Calculated properties

formula & space group & case & theory & remark & E_surf [J/m²] \\
\hline
Rh3Te4 & C2/m & (20-1) surface & r2SCAN meta-GGA & - & 0.33 \\
RhNb8Mo3O32 & P1 & (001) surface & r2SCAN meta-GGA & - & 0.79 \\
Ga2CuTa & P4/mmm & (100) surface plane & r2SCAN meta-GGA & - & 1.75 \\
RuMo2B2 & Pnnm & (031) surface plane & r2SCAN meta-GGA & - & 2.84 \\
Bi3PbS6 & Cmc2_1 & (201) surface plane & r2SCAN+rVV10 & - & 0.30 \\
Gd7LuGa8O24 & Cm & (001) surface & r2SCAN meta-GGA & - & 1.42 \\
AlZn2AgO4 & I-42m & (213) surface plane & r2SCAN meta-GGA & may be polar & 1.23 \\
Bi2GeSe4 & R3m & (10-14) surface & r2SCAN+D4 & may be polar & 0.46 \\
Zr5Ga2C3 & R-3m & (10-11) surface & r2SCAN+rVV10 & - & 2.29 \\
ordered IrSb0.125As2.875 & Pm & (011) surface plane & r2SCAN meta-GGA & - & 1.38 \\
AlBi6Y17O36 & P1 & (110) surface plane & r2SCAN meta-GGA & - & 0.96 \\
Sn16O31S & Fmm2 & (010) surface plane & r2SCAN meta-GGA & - & 1.15 \\
Ta7AgBa8O16N8 & P4mm & (100) surface plane & r2SCAN meta-GGA & - & 0.93 \\
Sc8ZrTi9B36 & R-3m & (10-14) surface & r2SCAN meta-GGA & - & 3.26 \\
Mg2ZnAs2 & Ibca & (110) surface & r2SCAN+rVV10 & - & 0.76 \\
Mg4NiRh3 & R-3m & (0001) surface, no spin & r2SCAN meta-GGA & - & 1.73 \\
Ru3Sc5 & P6_3/mcm & (21-32) surface plane & r2SCAN meta-GGA & perhaps lowered by a distortion & 1.45 \\
Al7Cu8BO16 & R-3m & (10-11) surface plane & r2SCAN meta-GGA & perhaps lowered by a distortion & 1.23 \\
dihafnium sulfide & P6_3/mmc & (0001) surface plane & r2SCAN+rVV10 & - & 1.74 \\
Mg3NaKO4 & P-1 & (100) surface plane & r2SCAN meta-GGA & - & 0.78 \\
TiPdPb18O22 & I4 & (112) surface plane & r2SCAN+rVV10 & may be polar & 0.58 \\
CuNaSe2 & Pnnm & (101) surface plane & r2SCAN meta-GGA & may be polar & 0.33 \\
Re2Zr4N & Fd-3m & (311) surface plane & r2SCAN meta-GGA & - & 2.33 \\
B2 CdCa & Pm-3m & (110) surface plane & r2SCAN meta-GGA & - & 0.68 \\
Sr2Pt & R-3m & (0001) surface & r2SCAN+rVV10 & - & 0.39 \\
Zr5K4O12 & P-3m1 & (01-12) surface plane & r2SCAN meta-GGA & - & 1.10 \\
Dy3Ni3Ga8 & Immm & (001) surface, no spin & r2SCAN meta-GGA & - & 1.27 \\
RuFe & Pm-3m & (221) surface plane & r2SCAN meta-GGA & - & 2.80 \\
Al4AsP3 & Amm2 & (113) surface & r2SCAN+rVV10 & may be polar & 1.41 \\
La4Bi2O9 & P1 & (1-12) surface & r2SCAN meta-GGA & - & 0.55 \\
Ta2TcOs & Fm-3m & (331) surface & r2SCAN meta-GGA & - & 2.98 \\
AlCdLa3S7 & P6_3 & (21-31) surface plane & r2SCAN meta-GGA & - & 0.70 \\